Simulation summary

Calculations on HI* + O* → OH* + I* on Ru(0001) predosed to 11.8 O per nm² (lateral cell area: 1.02 nm²) with rev-vdW-DF2 (remark: this method missed its lab check on clean surfaces' barriers) yield a reaction barrier referenced to the separately adsorbed reactants of 0.34 eV, an Ea,rev (from separately adsorbed products) of 1.51 eV and a ΔEa,app (covered − clean), with gas-phase reference states of 1.74 eV.

With optB88-vdW//rev-vdW-DF2, we obtain for the reaction MoO₂I₂* + Al* → MoO₂I* + AlI* on Mo(321) precovered with 5.4 Al per nm² (lateral cell area: 1.11 nm²) (remark: the same calculation in rev-vdW-DF2 missed its lab check on clean surfaces' barriers; it may split as it lands) a reaction barrier referenced to the separately adsorbed reactants of 0.23 eV.

Calculations on the surface reaction Rh(CH₂CHCH₂)(CO)₂(ads) + O(ads) → Rh(CH₂CHCH)(CO)₂(ads) + OH(ads) on Rh(211) with RPBE//rev-vdW-DF2 yield a reaction barrier referenced to the separately adsorbed reactants of 1.57 eV.